Calculated properties

Task: estimate the r²SCAN+SOC result for La1 Ru2 Sn2 Y1 in P4mm, #99.
Answer: volume 24.1 Å³ per atom

Task: estimate the vdW-DF2 result for Ba1 O8 Pd1 V2 in P-3, #147.
Answer: lowest optical phonon at the zone centre (negative if imaginary) 71.59 cm⁻¹